Computed values

Within r2SCAN+rVV10, Ba/Nb co-doped tetragonal ZrO2 (P42/nmc) with 3.12% Ba and 6.25% Nb on the cation sites (stress-free, one quasi-random Zr29Nb2BaO64 cell) is found to have a mean Bader charge on Zr atoms of 2.69 e.
Within r2SCAN+rVV10, C:ZrO2 (antipolar Pbca, C on 1.56% of anion sites, compensating V_O on 1.56% of O sites) (stress-free, Zr32CO62 cell) is found to have a mean Bader charge on Zr atoms of 2.67 e, a mean Bader charge on O atoms of -1.35 e and a mean Bader charge on C atoms of -1.88 e.
Within r2SCAN+rVV10, Hf0.5Zr0.5O2, polar orthorhombic Pca21 structure, O sublattice 1.56% vacant with no charge compensation ((111) film at 0% biaxial strain, one quasi-random Hf16Zr16O63 cell) is found to have a mean Bader charge on Zr atoms of 2.62 e.